Computed values

Formula, Case, Method, Remark, Ag 3d core-level binding energy shift relative to substitutional Ag on the Zn site in charge state -1 [eV], Initial-state Ag 3d binding-energy shift with respect to the Ag_Zn defect with charge -1 [eV], Final-state screening term in ΔEB(Ag 3d) relative to Ag_Zn(q = -1) [eV]
zincite (ZnO), "sulfur-on-oxygen substitution paired with a silver-on-zinc substitution, charge +3, atom: Ag with 3 O at 2.27 to 2.73 Å, 1 S at 2.32 Å and 4 Zn at 2.54 to 2.81 Å, part of the defect", r²SCAN ΔSCF, "such values missed their lab check, which had only other elements", 3.65, 4.31, -0.66